Q: What does DFT-PBEsol give for the band of the bend of CH bonded to two C and Ru (the 5th highest in wavenumber of 6 such; 2 modes per cell) at the reacting site after the step Si-H* + RuCp2 → Si-Ru(C5H5)* + CpH on H-saturated Si(100)-2×1 (two H per dimer, one on each Si) (lateral cell size 1.2 nm²) (remark: the product may have lower forms)?
A: The harmonic wavenumber (intensity-weighted mean) is 878 cm-1.

Q: What does r²SCAN+rVV10 give for the band of the symmetric N-H stretch of weakly hydrogen-bonded NH2 bonded to Si (the lower in wavenumber of 2 such; 2 modes per cell) at the reacting site after the step N-H* + MoCl5 → N-MoCl4* + HCl on β-Si3N4(0001) with 6.0 NH2 and 6.0 NH per nm² (1.5 nm² cell) (remark: such values missed their lab check in r2SCAN+rVV10; the product may have lower forms)?
A: The harmonic wavenumber (intensity-weighted mean) is 3448 cm-1 and the harmonic wavenumber with D in place of H is 2500 cm-1.

Q: What does r²SCAN+rVV10 give for the band of the umbrella of CH3 bonded to N (3 modes per cell) at the reacting site after the step O-H* + Hf(NEtMe)4 → O-Hf(NEtMe)3* + HNEtMe on Ge(100)-2×1 saturated with one OH and one H per dimer (OH groups aligned on one side of the row) (lateral cell size 1.3 nm²) (remark: the product may have lower forms)?
A: The harmonic wavenumber (intensity-weighted mean) is 1440 cm-1.

Q: What does rev-vdW-DF2 give for the band of the symmetric N-C stretch of CH3 bonded to N (mixed with the rock of CH3 bonded to N; 2 modes per cell) at the reacting site after the step O-H* + HfCp(NMe2)3 → O-Hf(C5H5)(NMe2)2* + HNMe2 on α-cristobalite SiO2(101) with 4.9 single silanols per nm² (1.6 nm² cell) (remark: such values missed their lab check in r2SCAN+rVV10; the product may have lower forms)?
A: The harmonic wavenumber (intensity-weighted mean) is 921 cm-1.